Computed values

We ran PBEsol ΔSCF on r2SCAN+rVV10 geometries on a surface O atom (bonded to 2 Hf, and to Si of the adsorbate; level with the adsorbate-free surface's top heavy atom) beside reacted Si2H6 (split into H5Si2 (on Hf and O) and H (on Hf)) on clean monoclinic HfO₂(001) slab (coverage 0.95 per nm²) (remark: its lab check passed, but had no case like this; the surface is metastable, as it has a lower form; other products may be lower) and found that its O 1s BE (vs. E_vac of the adsorbate-free surface, one-point calibration to experiment) is 537.32 eV and its XPS chemical shift of O 1s from the substrate component is 1.14 eV.
We ran r2SCAN ΔSCF on r2SCAN+rVV10 geometries on a surface O atom (bonded to 2 Al, and to W of the adsorbate; accepting an H bond from O; level with the adsorbate-free surface's top heavy atom) beside the adsorbed product of the step O-H* + W(NtBu)2(NMe2)2 → O-W(NtBu)2(NMe2)* + HNMe2 on α-Al₂O₃ (0001) (hydroxylated, bridging OH: 15.3 nm⁻²) (coverage 0.73 per nm²) (remark: its lab check passed, but had no case like this; the product may have lower forms) and found that its O 1s BE (vs. E_vac of the adsorbate-free surface, one-point calibration to experiment) is 533.61 eV, its XPS chemical shift of O 1s from the substrate component is -0.63 eV, its O 1s initial-state shift vs. the substrate line is -0.31 eV and its O 1s final-state shift vs. the substrate line is -0.32 eV.
We ran HSE06 ΔSCF on r2SCAN+rVV10 geometries on an O atom (in C5H7O2; bonded to C, and to Ti of the surface; one of 2 alike) of reacted acetylacetone (enol) (split into C5H7O2 (on Ti) and H (on O)) on bare (110) surface of rutile TiO₂ (coverage 0.87 per nm²) (remark: other products may be lower) and found that its O 1s BE (vs. E_vac of the adsorbate-free surface, one-point calibration to experiment) is 537.46 eV and its XPS chemical shift of O 1s from the substrate component is 1.32 eV.
We ran PBEsol ΔSCF on r2SCAN+rVV10 geometries on a surface O atom (bonded to H and Zr, and to Zr of the adsorbate; 0.3 Å above the adsorbate-free surface's top heavy atom) beside intact adsorbed Zr(NEtMe)4 on hydroxylated (-111) surface of monoclinic ZrO₂ with 4.5 bridging OH groups per nm² (coverage 0.75 per nm²) (remark: its lab check passed, but had no case like this; a bond of the surface opens) and found that its O 1s BE (vs. E_vac of the adsorbate-free surface, one-point calibration to experiment) is 536.32 eV and its XPS chemical shift of O 1s from the substrate component is 1.49 eV.
We ran HSE06 ΔSCF on r2SCAN+rVV10 geometries on a surface O atom (bonded to O and 4 La; 2.2 Å below the adsorbate-free surface's top heavy atom) beside reacted F2 (split into 2 × F (on La)) on clean h-La₂O₃(0001) surface (coverage 0.83 per nm²) (remark: its lab check passed, but had no case like this; other products may be lower; a little less sure, as it converged slowly) and found that its O 1s BE (vs. E_vac of the adsorbate-free surface, one-point calibration to experiment) is 536.25 eV.
When an O atom (in C4H13N2O3Si; bonded to O and Si) of the adsorbed product of the step O-SiH(NMe2)2* + O3 → O-Si(NMe2)2(OOOH)* (earlier: SiH(NMe2)3 binds at O-H and loses NMe2 as HNMe2) on α-cristobalite SiO₂(101) surface with 4.9 single silanol groups per nm² (coverage 0.61 per nm²) is calculated with PBEsol ΔSCF on r2SCAN+rVV10 geometries (remark: its lab check passed, but had no case like this; the product may have lower forms; less sure, as electrons probably drifted into a level that the hole pulls down), the O 1s BE (vs. E_vac of the adsorbate-free surface, one-point calibration to experiment) is 538.49 eV and the XPS chemical shift of O 1s from the substrate component is 0.55 eV.
We ran HSE06 ΔSCF on r2SCAN+rVV10 geometries on a surface O atom (bonded to Zn and Ga, and to Ta of the adsorbate; 0.6 Å below the adsorbate-free surface's top heavy atom) beside the adsorbed product of the step O-H* + Ta(NtBu)(NEt2)3 → O-Ta(NtBu)(NEt2)2* + HNEt2 on non-crystalline InGaZnO₄ carrying 6.9 OH per nm² of surface (coverage 0.86 per nm²) (remark: its lab check passed, but had no case like this; one small patch, and a learned potential made the glass; the surface is metastable, as it has a lower form; the product may have lower forms) and found that its O 1s BE (vs. E_vac of the adsorbate-free surface, one-point calibration to experiment) is 534.53 eV and its XPS chemical shift of O 1s from the substrate component is -0.01 eV.
When a surface O atom (bonded to H and 3 Zn; level with the adsorbate-free surface's top heavy atom) beside reacted HBr (split into Br (on Zn) and H (on O)) on bare wurtzite ZnO(10-10) (coverage 0.75 per nm²) is calculated with PBEsol ΔSCF on r2SCAN+rVV10 geometries (remark: its lab check passed, but had no case like this; other products may be lower), the O 1s BE (vs. E_vac of the adsorbate-free surface, one-point calibration to experiment) is 537.55 eV and the XPS chemical shift of O 1s from the substrate component is 1.93 eV.